DFT results

Crystal, System, Functional, Remark, Shortest edge of the pseudocubic cell [Å], Middle edge of the pseudocubic cell [Å], Longest edge of the pseudocubic cell [Å]
"tetragonal (P42/nmc) ZrO2 with La on 6.25% of the cation sites, Y on 6.25% of the cation sites and compensating vacancies on 3.12% of the O sites", "stress-free, one quasi-random Zr28La2Y2O62 cell", DFT-LDA, not checked against measurements, 5.087, 5.088, 5.118
"tetragonal (P42/nmc) phase of HfO2 doped with Cd on 6.25% of cation sites, with 3.12% of the O sites vacant for charge compensation", "zero stress, one Hf30Cd2O62 special quasirandom structure (SQS)", r2SCAN+rVV10, "not checked against measurements; the tetragonal cell is distorted, and is tetragonal only on average", 5.087, 5.088, 5.129